First-principles data

When a free-standing (101) film of 5 cation layers cut from tetragonal (P42/nmc) Hf0.5Zr0.5O2 (indexed on a 3.6 × 3.6 × 5.2 Å cell, Hf and Zr in alternate planes, with 1 H2O taken up on each face per 45 Å² cell) is calculated with r²SCAN on r²SCAN+rVV10 geometries (remark: not checked against measurements), the relative energy (references: bulk monoclinic P21/c and free H2O, 0 K) is 302.3 meV per cation and the bulk energy of the parent phase with respect to monoclinic P21/c bulk is 114.1 meV per cation.
When a T-phase (P42/nmc) HfO2 (110) film with 6 layers of metal ions and vacuum on both sides (H2O adsorbed on both surfaces at 1 per 26 Å² each, indexed to lattice parameters 3.6, 3.6 and 5.2 Å) is calculated with LDA on r²SCAN+rVV10 geometries (remark: not checked against measurements; it may have no barrier to the lower form; only metastable), the relative energy (references: bulk monoclinic P21/c and free H2O, 0 K) is 306.6 meV per cation.
We ran PBEsol on r²SCAN+rVV10 geometries on an m-ZrO2 (111) slab in vacuum (P21/c, 5 cation layers) (adsorbate density 6 H2O/49 Å² on each face) (remark: not checked against measurements) and found that its relative energy (references: bulk monoclinic P21/c and free H2O, 0 K) is -228.1 meV per cation.